Calculated properties

C1 Hf2 Ru6 in Fm-3m, (111)-oriented surface, 4.6-Å-thick slab by hybrid DFT (HSE06) (remark: doubtful: it includes the strain energy of another functional's geometry) → surface energy γ 2.75 J/m^2
Ca1 F4 H2 in Fddd, (010)-oriented surface, 10.1-Å-thick slab by PET-MAD-S 1.6 (machine-learned potential) → surface energy γ 0.48 J/m^2
Ag1 Cu5 in Amm2, (110)-oriented surface, 4.4-Å-thick slab by hybrid DFT (HSE06) (remark: doubtful: it includes the strain energy of another functional's geometry) → surface energy γ 1.26 J/m^2
MoSi2-type OsAl2, (110)-oriented surface, 8.9-Å-thick slab by DFT-PBEsol → surface energy γ 2.20 J/m^2
Ba2 O8 Si3 in P2_1/c, (100)-oriented surface, 12.4-Å-thick slab by HSEsol (remark: doubtful: it includes the strain energy of another functional's geometry) → surface energy γ 0.66 J/m^2
Pt4 Ru1 W5 in P4/mmm, (110)-oriented surface, 7.7-Å-thick slab by DFT-PBEsol → surface energy γ 3.10 J/m^2
Ga1 Mn1 Ru1 Ta1 in F-43m, (110)-oriented surface, 4.3-Å-thick slab by DFT-PBEsol → surface energy γ 2.33 J/m^2
Mg1 Pb2 S3 in P-3m1, (10-10)-oriented surface, 13.8-Å-thick slab by hybrid DFT (HSE06) → surface energy γ 0.39 J/m^2
YAg2Al in Fm-3m, (110) surface, 11.9 Å film by DFT (LDA) (remark: doubtful: it includes the strain energy of another functional's geometry) → surface energy γ 1.48 J/m^2
Ag1 Ca1 Cu1 Si2 in I-4m2, (100)-oriented surface, 6.2-Å-thick slab by DFT (r2SCAN) → surface energy γ 1.21 J/m^2
Co3 Ni1 in R-3m, (11-20)-oriented surface, 3.7-Å-thick slab by SevenNet-l3i5 (machine-learned potential) → surface energy γ 2.50 J/m^2
Ba1 Ca1 Cu2 Si2 in P-3m1, (11-20)-oriented surface, 4.1-Å-thick slab by DFT (r2SCAN) → surface energy γ 0.97 J/m^2
Ir2 La1 Sb1 Sn1 in P4/nmm, (100)-oriented surface, 4.4-Å-thick slab by r2SCAN+SOC → surface energy γ 0.88 J/m^2
C1 Hf2 N2 Zr1 in Immm, (001)-oriented surface, 9.7-Å-thick slab by optB88-vdW (remark: doubtful: it includes the strain energy of another functional's geometry) → surface energy γ 3.10 J/m^2
Co4PtNi4 in I4/mmm, (110) surface, 10.6 Å film by PET-OMat-S (machine-learned potential) → surface energy γ 2.67 J/m^2
Mo3 Ta4 in R-3m, (0001)-oriented surface, 6.5-Å-thick slab by HSE03 (remark: doubtful: it includes the strain energy of another functional's geometry) → surface energy γ 3.20 J/m^2
Pb4 S2 Se1 Te1 in R-3m, (10-10)-oriented surface, 3.7-Å-thick slab by MACE-MPA-0 (machine-learned potential) → surface energy γ 0.33 J/m^2
Ta2PtPd4 in C2/m, (100) surface, 8.9 Å film by MACE-MPA-0 (machine-learned potential) → surface energy γ 2.02 J/m^2
Al2 Au2 Zn1 in Pmmn, (010)-oriented surface, 4.3-Å-thick slab by hybrid DFT (HSE06) (remark: doubtful: it includes the strain energy of another functional's geometry) → surface energy γ 0.93 J/m^2
Cr1 N3 Ti1 Zr1 in I4mm, (110)-oriented surface, 6.5-Å-thick slab by DFT-PBEsol → surface energy γ 1.28 J/m^2
BaPtZn in P63/mmc, (11-20) surface, 4.4 Å film by hybrid DFT (HSE06) (remark: doubtful: it includes the strain energy of another functional's geometry) → surface energy γ 0.56 J/m^2
As2 Ga5 P3 in Imm2, (100)-oriented surface, 3.9-Å-thick slab by MACE-MPA-0+D3(BJ) (machine-learned potential) → surface energy γ 0.85 J/m^2
At1 K1 in Fm-3m, (110)-oriented surface, 12.7-Å-thick slab by hybrid DFT (HSE06) → surface energy γ 0.16 J/m^2
HgPb2Br4 in C2/m, (001) surface, 7.2 Å film by r2SCAN+rVV10 → surface energy γ 0.26 J/m^2